First-principles data

* KAuCl2 [#12]: GGA-PBEsol ε_∞ (isotropic average) 2.435, polarization-averaged long-wavelength refractive index 1.560
* Zr3ON [#155]: GGA-PBEsol lowest zone-centre optic mode frequency (negative when imaginary) 139.2 cm⁻¹, e-ph resistivity at 300 K (I ∥ ab) 88.56 μΩ cm, phonon resistivity ρ_ph parallel to c at T = 300 K 55.35 μΩ cm, total EPC strength λ 0.453, electronic mean free path ℓ at 300 K 3.507 nm
* MoAs2 [#12]: HISS theoretical E_g 0.00 eV; vs experiment: band gap = 0 eV (a metal, no gap)
* Pt2SSe [#115], ε_[110] = -2%, uniaxial: r²SCAN volume per atom 20.1 Å³/atom
* Pd5ZnP [#123]: AM05 electronic density of states near the Fermi level (within about 0.2 eV) 0.413 states/eV per atom
* LaIrGe [I41md]: HSE (remark: doubtful: it includes the strain energy of another functional's geometry) formation energy -0.95 eV atom⁻¹
* Sc6InYN8 [#160]: PET-OMat-S+D3(BJ) (machine-learned potential) Hill-averaged shear modulus G_H 136.5 GPa, Hill-averaged Young's modulus 331.7 GPa, C11 388.3 GPa, C12 102.5 GPa, C13 95.64 GPa, C33 382.0 GPa
* Y2SiS [C2/m]: HSE volume per atom 23.0 Å³/atom
* Ga3AlP3Sb [#8]: GGA-PBEsol lowest zone-centre optic mode frequency (negative when imaginary) 52.87 cm⁻¹
* KTlO2 [#164]: SevenNet-0 (machine-learned potential) volume per atom 16.6 Å³/atom
* LaCeTiAlO6 [#146]: HSE (remark: doubtful: it includes the strain energy of another functional's geometry) formation energy -3.52 eV atom⁻¹
* TaPt2Ag [#139], keeping the HfPt2Ag lattice: PET-OMat-S (machine-learned potential) lowest zone-centre optic mode frequency (negative when imaginary) 95.98 cm⁻¹